DFT results

RbCu4S3(101) surface in #123 by DFT (r2SCAN) → surface energy 0.33 J/m²
Ag2NiCl4 in Cmmm by the RPA on the spins' coupling (on r²SCAN+U's orbitals) (remark: too small to rank the orders) → E_AFM − EFM (RPA) 0.0 meV per magnetic atom
ZrCu2P2 in #164 by DFT (r2SCAN) → modulus of elasticity in shear 67 GPa, Young's modulus 173 GPa
ZrNiAl-type ErAgSn by DFT (r2SCAN) → V/N 23.0 Å3/atom
ordered MgTe0.25S0.75 in #221 by DFT (r2SCAN) → total magnetic moment per atom 0.00 μ_B/atom
BaSrCaMoO6 in #216 by DFT (r2SCAN) → clamped-ion permittivity ε∞ computed with the r2SCAN functional 4.37
ThNiGe3 in #10 by DFT (r2SCAN) → E_f -0.58 eV/atom
Ca2BiO2(AsO4) in #36, (010) face by DFT (r2SCAN) → surface energy 0.62 J/m²
Nd3Ni2Al5 in #71 by DFT (r2SCAN) (remark: 4f moments left out) → total magnetic moment per atom 0.00 μ_B/atom
B2 TiAl in #221 by DFT (r2SCAN) → V/N 15.9 Å3/atom
orthorhombic BaSi2 in #62 by diffusion Monte Carlo on cohesion (with LDA's fixed nodes) → E_coh (DMC) 4.07 eV/atom
Zr5Te4 in #87 by the RPA on formation and cohesion (on r²SCAN's orbitals) → cohesive energy in the random-phase approximation 5.24 eV/atom
rock-salt PbSe by r²SCAN+rVV10 → E_f -0.67 eV/atom [experiment: formation enthalpy = -100.3 kJ/mol, or -0.5198 eV/atom (single crystal, from cell data at 490-600 K, recalculated to 298.15 K, electrochemical cell)]
Nb5Si3 in #140 by the RPA on a reaction (on r²SCAN's orbitals) → RPA energy released on H2 uptake 0.03 eV per molecule
Sc2FeRh5B2(210) surface in #127 by DFT (r2SCAN) → surface energy 2.38 J/m²
elpasolite Rb2KGaF6 by hybrid DFT (HSE06) → calculated lowest direct bandgap 8.46 eV